At the RPBE level, one Cu adatom at the A step of Ti(0001), the step with a square microfacet (remark: the same calculation in r2SCAN+rVV10 missed its lab check on metal adatoms) shows a ΔE_ads at the bottom of the step, from the free atom (negative for exothermic adsorption) of -3.511 eV.

According to PBEsol, a single Ag adatom at a B step (with a triangular microfacet) of Hf(0001) (remark: the same calculation in r2SCAN+rVV10 missed its lab check on metal adatoms) has a ΔE_ads at the bottom of the step, from the free atom (negative for exothermic adsorption) of -3.626 eV.

According to r2SCAN+rVV10, an isolated Al adatom at the B-type step (triangular microfacet) on Pt(111) (remark: this method missed its lab check on metal adatoms; the slab's magnetism may be an artefact) has a ΔE_ads at the bottom of the step, from the free atom (negative for exothermic adsorption) of -6.043 eV.

At the r2SCAN+rVV10 level, a single Ru adatom at an A step (with a square microfacet), with Mn in every third site of its edge, of Ru(0001) (remark: this method missed its lab check on metal adatoms; the program warned about an electronic state; the added element's arrangement is assumed) shows a ΔE_ads at the bottom of the step, from the free atom (negative for exothermic adsorption) of -6.370 eV.

According to PBEsol, Al/Al(111), single adatom at a B-type step with alternating Al and Ti edge atoms (remark: the same calculation in r2SCAN+rVV10 missed its lab check on metal adatoms; the added element's arrangement is assumed) has a ΔE_ads at the bottom of the step, from the free atom (negative for exothermic adsorption) of -3.816 eV.

At the RPBE level, one Ta adatom at the A step of Pd(111), the step with a square microfacet (remark: the same calculation in r2SCAN+rVV10 missed its lab check on metal adatoms; the adatom is metastable, as it's lower once it enters or rearranges the surface; the slab's magnetism may be an artefact) shows a ΔE_ads at the bottom of the step, from the free atom (negative for exothermic adsorption) of -8.140 eV.

At the RPBE level, one Al adatom at the A step of Au(111), the step with a square microfacet (remark: the same calculation in r2SCAN+rVV10 missed its lab check on metal adatoms; a lower site may have been missed; the adatom is metastable, as it's lower once it enters or rearranges the surface) shows a ΔE_ads at the bottom of the step, from the free atom (negative for exothermic adsorption) of -3.824 eV.

According to RPBE, a single Sb adatom at a close-packed step of Ta(110) (remark: not checked against measurements) has a ΔE_ads at the bottom of the step, from the free atom (negative for exothermic adsorption) of -4.628 eV.

At the RPBE level, a single Au adatom at a B step (with a triangular microfacet) of Zn(0001) (remark: the same calculation in r2SCAN+rVV10 missed its lab check on metal adatoms; the adatom is metastable, as it's lower once it enters or rearranges the surface) shows a ΔE_ads at the bottom of the step, from the free atom (negative for exothermic adsorption) of -2.629 eV.

At the RPBE level, a single Bi adatom at a B step (with a triangular microfacet) of Rh(111) (remark: the same calculation in r2SCAN+rVV10 missed its lab check on metal adatoms) shows a ΔE_ads at the bottom of the step, from the free atom (negative for exothermic adsorption) of -4.155 eV.

According to r2SCAN+rVV10, one Ni adatom at the A step of Ag(111), the step with a square microfacet (remark: this method missed its lab check on metal adatoms; functionals disagree on its spin) has a ΔE_ads at the bottom of the step, from the free atom (negative for exothermic adsorption) of -3.319 eV.

At the RPBE level, an isolated Ta adatom at the B-type step (triangular microfacet) on Re(0001) (remark: the same calculation in r2SCAN+rVV10 missed its lab check on metal adatoms) shows a ΔE_ads at the bottom of the step, from the free atom (negative for exothermic adsorption) of -7.407 eV.